Simulation summary

* AlNbO4 (aluminum orthoniobate) (space group I-4m2): PBE+U directionally averaged hole effective mass (harmonic mean) 2.653 m_e
* TaNbV2O10 (space group Pm), +1% isotropic strain within the (100) plane: GGA-PBE directionally averaged hole effective mass (harmonic mean) 3.878 m_e, E(ε) − E(0) 0.525 meV per atom, average in-plane normal stress (+ tensile, − compressive) 0.863 GPa
* Al2TaNbO8 (space group Cm), -3% (001) biaxial strain, out-of-plane dimension fixed: GGA-PBE (remark: doubtful) directionally averaged hole effective mass (harmonic mean) 1.287 m_e
* ZnSiO3 (zinc metasilicate) (space group Ibam), +1% strain along the [010] axis, no transverse cell relaxation: GGA-PBEsol directionally averaged hole effective mass (harmonic mean) 1.610 m_e, E(ε) − E(0) 0.416 meV per atom, uniaxial tensile stress (negative in compression) 1.325 GPa
* CrSi2 (chromium disilicide) (space group P6422): GGA-PBE directionally averaged hole effective mass (harmonic mean) 1.107 m_e; vs measured: hole mass 3.2 m_e (C40, density-of-states)
* InGaAlAs3 (space group Cm), Cm-ordered, unlike-pair fraction 57%: LDA directionally averaged hole effective mass (harmonic mean) 0.100 m_e, configurational energy relative to the ordered Cm structure containing 71% unlike pairs -0.371 meV per atom
* ordered Hf0.4Zr0.6O2 (space group R-3m), -3% axial strain in the [0001] direction: GGA-PBE directionally averaged hole effective mass (harmonic mean) 0.719 m_e, E(ε) − E(0) 5.909 meV per atom, uniaxial tensile stress (negative in compression) -5.587 GPa
* LaLuV2O8 (space group I-4m2): GGA-PBE (remark: doubtful) directionally averaged hole effective mass (harmonic mean) 4.567 m_e
* Te2V2O9 (space group Fdd2), +1.5% isotropic strain within the (001) plane: r²SCAN (remark: doubtful) directionally averaged hole effective mass (harmonic mean) 2.679 m_e
* KRbInNaCl6 (space group F-43m): GGA-PBEsol (remark: doubtful) directionally averaged hole effective mass (harmonic mean) 1.565 m_e
* NaLiNb2O6 (space group R3), +1.6% isotropic strain within the (11-20) plane: GGA-PBE (remark: doubtful) directionally averaged hole effective mass (harmonic mean) 2.835 m_e
* FeGa3 (iron trigallide) (space group P42/mnm), +2.4% isotropic strain within the (001) plane: LAK directionally averaged hole effective mass (harmonic mean) 0.798 m_e
* PbMgSSe (space group P3m1): LDA directionally averaged hole effective mass (harmonic mean) 0.568 m_e
* InGa4AlN6 (space group Cm), +2% isotropic strain within the (010) plane: GGA-PBEsol directionally averaged hole effective mass (harmonic mean) 0.417 m_e, E(ε) − E(0) 10.32 meV per atom, average in-plane normal stress (+ tensile, − compressive) 7.029 GPa
* cubic perovskite cesium calcium tribromide (space group Pm-3m): TASK (remark: doubtful) directionally averaged hole effective mass (harmonic mean) 1.593 m_e
* GeSc2S2Te2 (space group I-4m2): GGA-PBE directionally averaged hole effective mass (harmonic mean) 0.264 m_e
* SnGeSSe (space group Pmc21): r2SCAN+rVV10 directionally averaged hole effective mass (harmonic mean) 0.287 m_e
* Ga8TeSe7 (space group P3m1), -1.6% biaxial strain in the (0001) plane: PBE+D3(BJ) directionally averaged hole effective mass (harmonic mean) 0.266 m_e, E(ε) − E(0) 4.723 meV per atom, average in-plane normal stress (+ tensile, − compressive) -1.821 GPa
* Mg6ZnO7 (space group C2/m), -0.5% isotropic strain within the (100) plane: GGA-PBEsol directionally averaged hole effective mass (harmonic mean) 1.316 m_e, E(ε) − E(0) 0.658 meV per atom, average in-plane normal stress (+ tensile, − compressive) -1.940 GPa
* In4Te2SeS (space group P3m1), -4.5% (0001) biaxial strain, out-of-plane dimension fixed: LDA (remark: doubtful: the gap is so narrow that the bands may be inverted) directionally averaged hole effective mass (harmonic mean) 0.245 m_e
* LuBiSc2O6 (space group R32): r²SCAN directionally averaged hole effective mass (harmonic mean) 2.941 m_e
* K2As4S7 (space group C2/c), lattice fixed to that of K2Sb4S7: MS2 directionally averaged hole effective mass (harmonic mean) 2.647 m_e
* ZrSn2GeSi2N8 (space group Pm): GGA-PBE (remark: doubtful) directionally averaged hole effective mass (harmonic mean) 7.779 m_e
* Bi3SbS3Te3, sheet, -1% biaxial strain in its plane: PBE+D3 directionally averaged hole effective mass (harmonic mean) 0.326 m_e